Calculated properties

At the PBEsol on r2SCAN geometries level, an extra Ru atom in hydrogenated amorphous silicon carbonitride (SiCN:H) with 21% H (charge +3, Fermi level at mid-gap, mean over cells' lowest sites) (remark: not checked against measurements; the glass is a bond-switching model; charge or spin leaves the guest in some cells; the guest binds to a flaw of the glass in some cells; the glass settled further in some cells; this method may prefer other sites) shows a solution energy (against bulk Ru) of 6.01 eV and a solution energy (against a free Ru atom) of -1.76 eV.

According to transition-state theory with Eckart tunneling on PW6B95-D3(BJ)//ωB97X-D3(BJ), the gas-phase abstraction Ru(cymene)(tmm) + F → Ru(cyclo[C(CH(CH3)2)CHCHC(CH2)CHCH])(tmm) + HF (cymene: p-cymene, tmm: trimethylenemethane) (remark: not checked against measurements; in ωB97M-V at 300 °C it's limited by collisions, so only an upper bound; overstated, as the saddle lies below the reactants) has a log10 of the rate constant in cm³ molecule⁻¹ s⁻¹ (100 °C, high-pressure limit) of -9.3, a log10 of the rate constant in cm³ molecule⁻¹ s⁻¹ (200 °C, high-pressure limit) of -9.2, a log10 of the rate constant in cm³ molecule⁻¹ s⁻¹ (300 °C, high-pressure limit) of -9.2 and a log10 of the rate constant in cm³ molecule⁻¹ s⁻¹ (400 °C, high-pressure limit) of -9.2.

According to r2SCAN+rVV10//rev-vdW-DF2, the conversion of adsorbed Si2H6 and adsorbed iodine into adsorbed SiH3SiH2 and adsorbed HI on Si/Ti-terminated Ti5Si3(0001) (remark: not checked against measurements; run without spin, with rev-vdW-DF2's change with spin added; the program warned about an electronic state) has a reaction energy (each species adsorbed separately) of 2.17 eV.

At the RPBE//r2SCAN+rVV10 level, the reaction Al* + 3 F* + 2 H2(g) → Al vacancy + AlH2F(g) + 2 HF(g) at a top Al atom (originally bonded to 6 F) on α-AlF3(01-12) at its sixfold site (1.92 nm² cell) (remark: r2SCAN+rVV10 missed its lab check on which materials etch) shows an overall reaction energy per atom removed of 6.41 eV.

At the LDA on r2SCAN+rVV10 geometries level, a polar orthorhombic Hf0.5Zr0.5O2(111) thin film (space group Pca2_1) with platinum (111) top and bottom electrodes shorted together (6 cation planes thick, ordered alloy, fcc Pt strained to fit the film, abrupt single-domain model, polarization counted from cubic fluorite, with Al in place of all the outermost cations and 1/2 O removed for each outermost cation at its top interface) (remark: not checked against measurements; an electrode reconstructed; an energy is sensitive to the k-mesh) shows an energy difference between the polarities (polarized up minus down) of 0.09 J/m².

At the PBEsol ΔSCF on r2SCAN geometries level, a defect pair of Y incorporated on the Hf sublattice and S incorporated on the O sublattice in monoclinic HfO2 (charge +3, on the O site with 3 Hf at 2.04 to 2.14 Å, atom: O with 1 S at 1.73 Å, 2 Hf at 2.17 to 2.34 Å and 1 Y at 2.28 Å, 1.7 Å from the defect) (remark: such values missed their lab check) shows a core-level O 1s binding-energy shift (relative to the same site in the perfect crystal) of 2.05 eV and a core-level O 1s binding-energy shift (relative to the mean over O's sites in the perfect crystal) of 1.81 eV.

According to DFT (r2SCAN), monoclinic (P21/c) Hf0.5Zr0.5O2 with Zn on 6.25% of the cation sites and W on 6.25% of the cation sites (stress-free, one quasi-random Hf14Zr14Zn2W2O64 cell) (remark: not checked against measurements) has a shortest edge of the pseudocubic cell of 5.120 Å, a middle edge of the pseudocubic cell of 5.181 Å and a longest edge of the pseudocubic cell of 5.300 Å.

According to DFT (r2SCAN), near-interface V_Ge in a SiO2/Si0.5Ge0.5(001) stack (Si0.5Ge0.5 strained to the Si lattice) (Si0.5Ge0.5 side of interface 1, d = 4.9 Å, NN = 2 Ge + 2 Si) (remark: one site in one model; one charge is only metastable; the same calculation in HSE06 missed its lab check) has a transition level above valence band of Si0.5Ge0.5 (+1/0) of -0.51 eV and a transition level above valence band of Si0.5Ge0.5 (0/-1) of -0.13 eV.

At the rev-vdW-DF2 level, the band of the O-H stretch of OH bonded to Hf (the 2nd highest in wavenumber of 3 such; one mode per cell) at the reacting site before the step Hf-O-H* + TiCl4 → Hf-O-TiCl3* + HCl (earlier: HfCl4 binds at O-H and loses Cl as HCl, then H2O replaces the grafted group's Cl with OH, releasing HCl (three times)) on OH-terminated α-cristobalite SiO2(101) with 4.9 single Si-OH groups per nm² (cell area 1.6 nm²) shows a mean length of the stretching bonds of 0.969 Å.

According to DFT (r2SCAN), an extra lanthanum atom in amorphous SiOₓ where x = 1.75 (charge state 0, averaged over the lowest-energy site in each cell) (remark: this method missed its lab check; the glass is a bond-switching model) has a distance from La to its nearest atom of 2.15 Å.

At the r2SCAN molecular dynamics level, one impact of a neutral 50 eV Ar atom on Si(111)-H (one H per top Si atom) with F substituted for H at 5.2 nm⁻² (impinging along the normal, aimed 0.1 Å from the highest Si, with the line 0.10 Å from an H atom 1.5 Å over the top and 0.10 Å from an Si atom in the top level, surface at 0 K) (remark: not checked against measurements; one trajectory, not a mean) shows a kinetic energy of the reflected Ar of 2.29 eV, a share of its energy that the reflected Ar keeps of 4.6 %, a kinetic energy of the H ejected from the front of 11.60 eV, an exit angle of the H ejected from the front (from the normal) of 22 degrees, an exit angle of the reflected Ar (from the normal) of 7 degrees and a scattering angle of the reflected Ar (from its incident direction) of 173 degrees.

At the rev-vdW-DF2 level, H on hfac-precovered Rh(111) (1.9 hfac nm⁻²) (1.57 nm² cell, hfac: hexafluoroacetylacetonate) (remark: this method missed its lab check on clean surfaces) shows a formation energy (against H2(g)) of -0.46 eV.

According to B3LYP-D4/C-PCM, the second transition state of Si-Si bond rupture in Si(SiH3)(OH)2-SiH3, modelling silicon, by HF(aq) (2 further explicit waters, etchant at 1 mol/L, associative path; at this point: Si-Si breaks and 2 H transfers) has a Si-Si distance (bond to the leaving group) of 3.471 Å and a magnitude of the imaginary frequency of 55 cm-1.

According to r2SCAN on HSE06 geometries, Mg on Si's site next to interstitial O in 4H-SiC (space group P63mc) (4H polytype, charge +1, spin 1/2, on the quasi-cubic site of Si, about C1 symmetry, nucleus: Si with 4 C at 1.86 to 1.88 Å, 1.86 Å from the atom with the most spin, the higher in isotropic coupling's size of 2 such) has a net spin on the atom (in its Voronoi cell) of -0.001 electrons.

According to hybrid DFT (HSE06), interstitial O near the monoclinic HfO2(001)/amorphous SiO2 interface (host a-SiO2, depth from interface 1: 5.5 Å, bonded neighbors: 1 O at q = +2, 2 Si at q = -2) (remark: one site in one model; its depth differs with its charge) has a net spin moment (charge state +1) of 1 μB, a length of the O atom's shortest bond, to O (charge state +1) of 1.297 Å, an intrinsic atomic orbital (IAO) charge of the O atom (charge state +1) of -0.15 e and a largest Hirshfeld spin of one atom, on O (charge state +1) of 0.56 μB.

At the RPBE level, hydrogen interfacial diffusion at the coincidence-lattice interface of Cu(111) against Ru(0001) (13:12 surface unit cells, twist angle 16.1°, in-plane strain in Ru of -2.7% and -2.7%) (remark: the same calculation in r2SCAN missed its lab check; an idealized interface) shows a migration barrier of the interstitial H (along [-101]) of 0.30 eV and a migration barrier of the interstitial H (along [1-21]) of 0.30 eV.